{"compound": "amorphous In-Ga oxide (In:Ga = 1:5)", "system": "O atom (neighbours Ga at 1.94 Å (which has 3 O), Ga at 1.94 Å (5 O), In at 2.12 Å (6 O); 3.54 Å from the defect) at an O vacancy (charge 0; the missing O was bonded to 3 Ga; nearest metals Ga at 1.9 Å, Ga at 2.2 Å, Ga at 2.4 Å, Ga at 2.6 Å and Ga at 3.9 Å), 1 eV broadening, energy scale calibrated to ZnO's measured peak", "method": "r2SCAN with half a core hole", "remark": "not checked against measurements; a learned potential made the glass", "O K-edge XANES peak height (absolute cross section, peak 1 of 3) [Mb]": 0.82, "σ_abs at O K-edge peak 2 of 3 [Mb]": 0.92, "O K-edge XANES intensity at the top of peak 3 of 3 (as a cross section) [Mb]": 1.08}
{"compound": "a-InGaZnO4 cooled at a rate of 3 × 10¹² K/s", "system": "O atom (neighbours Ga at 1.77 Å (which has 4 O), In at 2.01 Å (5 O)), pristine structure from quench run 7, 1 eV line broadening, absolute energy scale set by the measured peak of ZnO", "method": "LAK with a full core hole on r2SCAN geometries", "remark": "not checked against measurements; a learned potential made the glass", "O K-edge XANES peak height (absolute cross section, peak 1 of 2) [Mb]": 0.93, "σ_abs at O K-edge peak 2 of 2 [Mb]": 0.65}
{"compound": "amorphous Ga-Zn-O with Ga:Zn = 2:1", "system": "O atom (neighbours Zn at 1.86 Å (which has 3 O), Ga at 1.90 Å (4 O), Ga at 1.90 Å (4 O); 3.92 Å from the defect) at an O vacancy (charge +2; the missing O was bonded to 2 Ga and 1 Zn; nearest metals Ga at 2.0 Å, Ga at 2.3 Å, Zn at 2.5 Å, Ga at 3.1 Å and Ga at 3.4 Å), 1 eV smearing, energy calibration from the experimental ZnO peak position", "method": "LAK with a full core hole on r2SCAN geometries", "remark": "not checked against measurements; a learned potential made the glass; includes a lasting rearrangement of the glass", "maximum cross section σ_max of the sole O K-edge absorption peak [Mb]": 1.25}
{"compound": "amorphous In-Zn-O with In:Zn = 2:1", "system": "O atom (neighbours Zn at 1.99 Å (which has 4 O), In at 2.09 Å (6 O), In at 2.11 Å (4 O), In at 2.22 Å (6 O); 3.51 Å from the defect) at an O vacancy (charge 0; the missing O was bonded to 3 In; nearest metals In at 1.7 Å, In at 2.1 Å, In at 3.4 Å, In at 3.6 Å and In at 3.8 Å), 1 eV smearing, energy calibration from the experimental ZnO peak position", "method": "LAK with a full core hole on r2SCAN geometries", "remark": "not checked against measurements; a learned potential made the glass; it may ionize in a larger cell", "O K-edge XANES peak height (absolute cross section, peak 1 of 3) [Mb]": 0.89, "σ_abs at O K-edge peak 2 of 3 [Mb]": 0.75, "O K-edge XANES intensity at the top of peak 3 of 3 (as a cross section) [Mb]": 0.47}
{"compound": "amorphous Ga-Zn-O with Ga:Zn = 5:1", "system": "O atom (neighbours Ga at 1.84 Å (which has 4 O), Ga at 1.90 Å (5 O), Ga at 2.05 Å (5 O)), pristine structure from quench run 8, 1 eV line broadening, absolute energy scale set by the measured peak of ZnO", "method": "r2SCAN with half a core hole", "remark": "not checked against measurements; a learned potential made the glass", "O K-edge XANES peak height (absolute cross section, peak 1 of 4) [Mb]": 1.13, "σ_abs at O K-edge peak 2 of 4 [Mb]": 1.14, "O K-edge XANES intensity at the top of peak 3 of 4 (as a cross section) [Mb]": 0.80, "O K-edge XAS intensity at the top of peak 4 of 4 (as a cross section) [Mb]": 0.42}
{"compound": "amorphous Ga-Zn-O with Ga:Zn = 1:1", "system": "O atom (neighbours Ga at 1.93 Å (which has 5 O), Zn at 2.00 Å (5 O), Zn at 2.01 Å (4 O), Zn at 2.06 Å (4 O)), pristine structure from quench run 2, 1 eV line broadening, absolute energy scale set by the measured peak of ZnO", "method": "r2SCAN with half a core hole", "remark": "not checked against measurements; a learned potential made the glass", "O K-edge XANES peak height (absolute cross section, peak 1 of 2) [Mb]": 1.29, "σ_abs at O K-edge peak 2 of 2 [Mb]": 0.63}
{"compound": "amorphous Ga-Zn-O with Ga:Zn = 1:5", "system": "O atom (neighbours Zn at 1.83 Å (which has 4 O), Zn at 1.86 Å (4 O), Zn at 1.91 Å (4 O); 2.74 Å from the defect) at an O vacancy (charge +2; the missing O was bonded to 1 Ga and 2 Zn; nearest metals Ga at 2.4 Å, Zn at 2.7 Å, Zn at 2.7 Å, Zn at 2.7 Å and Zn at 2.8 Å), 1 eV smearing, energy calibration from the experimental ZnO peak position", "method": "r2SCAN with half a core hole", "remark": "not checked against measurements; a learned potential made the glass", "O K-edge XANES peak height (absolute cross section, peak 1 of 3) [Mb]": 1.23, "σ_abs at O K-edge peak 2 of 3 [Mb]": 0.50, "O K-edge XANES intensity at the top of peak 3 of 3 (as a cross section) [Mb]": 0.54}
{"compound": "a-InGaZnO (In:Ga:Zn = 3:2:1)", "system": "O atom (neighbours Ga at 1.82 Å (which has 4 O), In at 2.11 Å (6 O), In at 2.22 Å (6 O)), pristine structure from quench run 7, 1 eV line broadening, absolute energy scale set by the measured peak of ZnO", "method": "r2SCAN with half a core hole", "remark": "not checked against measurements; a learned potential made the glass", "O K-edge XANES peak height (absolute cross section, peak 1 of 3) [Mb]": 1.02, "σ_abs at O K-edge peak 2 of 3 [Mb]": 0.89, "O K-edge XANES intensity at the top of peak 3 of 3 (as a cross section) [Mb]": 0.48}